crystal; symmetry; case; theory; remark; result
the aqueous cleavage of the Si-H bond of Si(GeH3)(SiH3)(OH)-H (a cluster model of SiGe) by HF; -; 3 further explicit waters, etchant at 1 mol/L, associative path; B3LYP-D4/C-PCM; this method missed its lab check; Gibbs energy rise at 25 °C (between the two points that set ωB97M-V's barrier) 78.8 kJ/mol
Lu2Ni2In; Cmmm; r2SCAN structure, axes c < a < b; r²SCAN + Boltzmann transport with a constant mean free path; "this method missed its lab check; so anisotropic that a polycrystal's value can lie far from the mean"; "apparent carrier density from the size of the mean Hall coefficient at 295 K 5.32 ×10²² cm⁻³; Hall mobility at 295 K per nm of mean free path 0.885 cm²/(V s)"
CHCHCHCHCH adsorbed on the Ir (111) facet; -; -; rev-vdW-DF2; -; "net Bader charge on the adsorbate -0.36 e; work function change on adsorption (one adsorbate per 1.03 nm²) -1.00 eV; highest harmonic wavenumber of the adsorbate 3065 cm-1"
HCHO adsorbed on Si-terminated MnP-type RhSi(011) (axes b < a < c); -; -; RPBE//rev-vdW-DF2; the same calculation in rev-vdW-DF2 missed its lab check; "adsorption energy (negative if bound) -0.96 eV; formation energy (against CH4(g), H2O(g) and H2(g)) 1.41 eV"
reaction Mo((CH3)3CN)2(N(CH3)2)2* → Mo((CH3)3CN)2(N(CH3)2)* + N(CH3)2* on Mo(110) precovered with 4.6 H per nm²; -; 1.75 nm² cell; optB88-vdW//rev-vdW-DF2; the same calculation in rev-vdW-DF2 missed its lab check on clean surfaces' barriers; "activation barrier from the adsorbed reactant 0.65 eV; energy of the transition state relative to the gas-phase reactant -3.96 eV; energy of the transition state less that on the clean surface, both relative to the gas 0.05 eV"
the gas-phase reaction WOBr4 → WBr4 + O; -; -; r²SCAN+rVV10//PBE0-D3(BJ); not checked against measurements; reaction enthalpy at 298 K 592.7 kJ/mol
gas-phase dissociation SnMe2Et⁺ → SnMeEt + CH3⁺; -; -; ωB97M-V//ωB97X-D3(BJ); not checked against measurements; dissociation energy at 0 K 5.18 eV
rocksalt-structured AlN with substitutional B at a cation fraction of 8.33%; -; stress-free, one quasi-random Al44B4N48 cell; r²SCAN; not checked against measurements; lattice constant a 4.048 Å
gaseous Ru(CO)4(OH2); -; name: aquatetracarbonylruthenium; binary-encounter-Bethe (BEB) theory on Hartree-Fock orbitals with an ωB97M-V threshold; "not checked against measurements; Hartree-Fock's electronic state may differ from DFT's"; "total electron-impact ionization cross section at 50 eV 15.3 Å²; total electron-impact ionization cross section at 70 eV 17.1 Å²; total electron-impact ionization cross section at 100 eV 17.5 Å²; total electron-impact ionization cross section at 200 eV 15.0 Å²; total electron-impact ionization cross section at 500 eV 9.40 Å²; total electron-impact ionization cross section at 1000 eV 5.85 Å²"
a 6-atom W cluster on α-cristobalite SiO2(101) with 4.9 Si-CH3 per nm²; -; lowest form found, unreacted with the surface; r²SCAN+rVV10; "this method missed its lab check; rests on an intact structure that is metastable against reacting with the surface"; "binding energy per atom against isolated adatoms (positive if bound) 4.14 eV; energy to detach one atom as an isolated adatom 5.68 eV; energy per atom relative to the bulk metal 3.89 eV; binding energy per atom against free atoms (positive if bound) 4.47 eV; energy to split into adsorbed clusters of 4 and 2 atoms 7.67 eV; energy to split into adsorbed clusters of 3 and 3 atoms 8.47 eV"
gas-phase reaction TiCl4 + N2H4 → Ti(NH2NH)Cl3 + HCl; -; -; CCSD(T)//ωB97X-D3(BJ); "the same calculation in ωB97M-V missed its lab check on activation energies; its basis overbinds saddles with such heavy atoms, so the barrier is probably too low"; activation enthalpy at 298 K (from separated reactants, singlet path) 13.0 kJ/mol
4H-SiC; P63mc; Cd on Si's site, on the 2b site with 4 C neighbours at a mean 1.89 Å; DD-RSH-CAM; -; emission width at 300 K (electron capture at charge -1) 0.42 eV
a-SiCN:H with 39 at.% H (modeled as Si36N22C28H54); -; one CH4 molecule, at one cell's bottleneck, centred 2.11 Å from the nearest atom of the undisturbed glass, closest contact H to H 1.95 Å; PBE0-D3(BJ) on r²SCAN+rVV10 geometries; "not checked against measurements; the glass is a bond-switching model"; "barrier to permeation (highest point of the easiest path through the glass, relative to the free gas) 0.19 eV; barrier to diffusion (highest point of the easiest path through the glass, relative to the lowest site) 0.53 eV"
Rh; Fm-3m; free-standing 0.67 nm thick (110) film, 5 atomic layers, 300 K, current along [1-10]; PBEsol on rescaled r²SCAN geometries; "not checked against measurements; functionals differ widely on its moments"; "ballistic conductance per width 16.0 G₀/nm; ballistic conductance per cross-sectional area 1.86 ×10¹⁵ S/m²; ratio to the bulk's ballistic conductance per area 0.800; ratio to the bulk's conductivity (at the same constant relaxation time) 0.572"
C in place of one Rh atom 0.2 Å below the Al/Rh-terminated RhAl(110) surface; -; C relaxes off the site; r²SCAN+rVV10 on rescaled rev-vdW-DF2 geometries; the same calculation in rev-vdW-DF2 missed its lab check on pure metals; "substitution energy (C taken from gaseous CH4 minus 2 H2, Rh returned to solid Rh) 5.59 eV; segregation energy (from the like site 4.3 Å deep, negative if this site is favored) -1.60 eV"
gaseous SiEtCl3⁻; -; doublet, anion of: trichloro(ethyl)silane; ωB97X-D3(BJ); -; "Hirshfeld charge on the Si atom 0.16 e; Hirshfeld charge on the ethyl ligand -0.22 e; least positive Hirshfeld charge on one Cl atom -0.35 e; most positive Hirshfeld charge on one Cl atom -0.24 e; Hirshfeld spin population on the Si atom 0.55; Hirshfeld spin population on the ethyl ligand 0.05"
the gas-phase dissociation PtF6⁺ → PtF5⁺ + F; -; -; ωB97M-V//ωB97X-D3(BJ); "not checked against measurements; far from the other functionals"; dissociation energy at 0 K 1.24 eV
the aqueous equilibrium [Zn(H2O)6]²⁺ + HS⁻ ⇌ [Zn(HS)(H2O)4]⁺ + 2 H2O; -; ligand, in any protonation state: sulfide; ωB97M-V/SMD//B3LYP-D4 with 12 explicit outer waters; "this method missed its lab check; the method's mean absolute error on like measurements is 1.8 log units"; "log10 of the binding constant at 25 °C 5.9; standard Gibbs energy of reaction at 25 °C -33.4 kJ/mol"
amorphous In-Ga-Zn oxide (In:Ga:Zn = 2:1:2); -; "In atom (with a share of the trapped electrons; neighbours O at 2.20, 2.24, 2.24, 2.32 and 2.39 Å; nearest metal Zn at 2.87 Å; 1.86 Å from the defect) at an O vacancy (charge 0; the missing O was bonded to 2 In, 1 Ga and 1 Zn; nearest metals Zn at 1.5 Å, In at 1.9 Å, Ga at 2.5 Å, In at 2.6 Å and Zn at 3.1 Å)"; r²SCAN; "not checked against measurements; a learned potential made the glass; with the core hole its sign may differ"; "initial-state In 1s binding-energy shift (relative to its element's mean in the defect-free film) 0.41 eV; initial-state In 1s binding-energy shift (relative to the same atom without the defect) 0.24 eV"
the aqueous equilibrium [La(OH)2(H2O)5]⁺ ⇌ [La(OH)3(H2O)4] + H⁺; -; -; PBE0-D3(BJ)/SMD//B3LYP-D4 with no outer waters and a literature proton hydration energy; "the same calculation in ωB97M-V/SMD missed its lab check; the method's mean absolute error on like measurements is 4.1 log units"; pKa at 25 °C 16.1
Si-on-Zr antisite defect 1.1 Å under the Si-terminated (021) face of ZrSi2; -; axes c < a < b; rev-vdW-DF2; -; "height of Si above the clean surface's top atoms -1.08 Å; displacement of Si from the lattice site 0.79 Å; distance from Si to the nearest Si 2.34 Å; Bader charge of Si -0.12 e; largest displacement of a host atom 1.00 Å"
reduced-density amorphous InGaZnO4 (ρ = 5.24 g cm⁻³); -; "O atom (bonded to 2 In and 1 Ga; 3.74 Å from the defect) at interstitial H (charge -1; as a hydroxyl; nearest metals In at 2.4 Å, In at 2.5 Å, Zn at 2.6 Å, Zn at 2.8 Å and Ga at 3.1 Å)"; r²SCAN; "not checked against measurements; a learned potential made the glass; metals trap two of the electrons, and in HSE06 such forms are almost never as stable as charge +1; includes a lasting rearrangement of the glass; without the cell's charged background, about 0.2 eV higher per unit of positive charge; with the core hole its sign may differ"; "initial-state O 1s binding-energy shift (relative to its element's mean in the defect-free film) 0.11 eV; initial-state O 1s binding-energy shift (relative to the same atom without the defect) -0.35 eV"
gas-phase dissociation SnH2(NMe2)2 → SnH2(NMe2) + NMe2; -; -; r²SCAN-D4//ωB97X-D3(BJ); not checked against measurements; bond dissociation energy at 0 K 2.09 eV
isolated neutral Be–Mo diatomic system; -; lowest electronic state found, relative to the separate atoms; scalar-relativistic PBE0; not checked against measurements; "interaction energy (0.1 Å apart) 11416.6 eV; interaction energy (0.125 Å apart) 7863.5 eV; interaction energy (0.15 Å apart) 5682.9 eV; interaction energy (0.2 Å apart) 3318.8 eV; interaction energy (0.25 Å apart) 2156.7 eV; interaction energy (0.3 Å apart) 1471.4 eV"
a vacancy of O at the 180° domain wall on (100) in polar orthorhombic (Pca21) HfO2; -; with the tetragonal pattern reversed and the polar layers in register, charge 0, defect at (0.25, 0.25, 0.25) of the non-polar parent's cell, 4-fold O site, one defect per 51 Å² of wall, wall moving with oxygen crossing the cation plane; HSE06 on r²SCAN+rVV10 geometries; not checked against measurements; "barrier for the wall to step through the defect (easier direction) 0.072 eV; barrier for the wall to step through the defect (harder direction) 0.227 eV; highest overall climb for the wall to pass the defect (easier direction) 0.227 eV; highest overall climb for the wall to pass the defect (harder direction) 0.228 eV; barrier for the same area of wall without the defect 0.097 eV"
Mg3Ir; P6_3/mmc; r2SCAN structure; r²SCAN; -; mean Fermi velocity 7.58 ×10⁵ m/s
O interstitial in 3:1:2 (In:Ga:Zn) amorphous In-Ga-Zn oxide; -; at a site where it rests at charge 0 as a peroxide ion, with O bonded to Ga at 1.92 Å, Zn at 1.98 Å, and O bonded to Ga at 2.02 Å, Ga at 2.09 Å, Fermi level at the conduction band minimum, against ½O2; DD-PBE0; "a learned potential made the glass; not checked against measurements, and a related check on crystals missed; one site in one model"; "formation energy (charge 0) 0.86 eV; formation energy (charge -2) -0.96 eV"
H interstitial in 2:2:1 (In:Ga:Zn) amorphous In-Ga-Zn oxide; -; 168-atom sample no. 3; DD-PBE0 + transition-state theory with r²SCAN prefactors; "a learned potential made the glass; the activation energy is too high, to judge by measurements"; "log10 of the defect's diffusivity in cm²/s (charge +1, at 100 °C) -18.4; log10 of the defect's diffusivity in cm²/s (charge +1, at 200 °C) -14.9; log10 of the defect's diffusivity in cm²/s (charge +1, at 300 °C) -12.6; log10 of the defect's diffusivity in cm²/s (charge +1, at 400 °C) -11.0"
m-phase HfO2(001) contacted on both sides by Ti3AlC(001); -; "Al atom (bonded to 8 Ti at 2.66 to 2.78 Å and 1 La at 3.31 Å; bonded to the added La; 0.4 Å into the electrode from the electrode's outer plane) at La on Hf's site (2.8 Å into the monoclinic HfO2(001) from the electrode's outer plane) in a stack"; LAK ΔSCF on r²SCAN geometries; "atoms' shifts narrowly missed their lab check; one small model of the interface; the stack's own moments are left out"; core-level Al 2p binding energy (from the Fermi level, calibrated to one measured line) 71.40 eV
Si dangling bond back-bonded to two O atoms and one Si atom near the SiO2/Si0.75Ge0.25(110) interface (Si0.75Ge0.25 strained to Si); -; 1.4 Å into the amorphous SiO2 from interface 1, total charge 0, reaction: Si-H + H′2 → Si-H′ + HH′; RPBE + transition-state theory with a kT/h prefactor; "one path at one site in one model; the same calculation in HSE06 missed its lab check"; "log10 of the zero-point-corrected forward rate per second (at 125 °C) -9.4; log10 of the zero-point-corrected forward rate per second (at 400 °C) 0.0; log10 of the zero-point-corrected reverse rate per second (at 125 °C) -17.6; log10 of the zero-point-corrected reverse rate per second (at 400 °C) -4.9"
Ge-doped Pd(100) (one substitutional dopant, site 3.9 Å below the surface); -; -; r²SCAN+rVV10 on rescaled rev-vdW-DF2 geometries; the same calculation in rev-vdW-DF2 missed its lab check on pure metals; substitution energy (Ge taken from solid Ge, Pd returned to solid Pd) -1.79 eV
free-standing Hf0.5Zr0.5O2 slab (parent phase: polar orthorhombic Pca21, orientation: (001), cation layers: 6); -; polar axis c, Hf and Zr in alternate planes, with 1 × (O replaced by 2 Cl) on each face per 26 Å² cell, faces named by its polarization as cut; r²SCAN+rVV10; "not checked against measurements; the film left that phase as it relaxed, and what it became depends on the search; the k-mesh can miss a band edge"; "ionisation energy (polarization's positive face) 7.55 eV; ionisation energy (polarization's negative face) 7.63 eV; electron affinity (polarization's positive face) 4.27 eV; electron affinity (polarization's negative face) 4.34 eV; theoretical band gap (counting any surface states) 3.28 eV"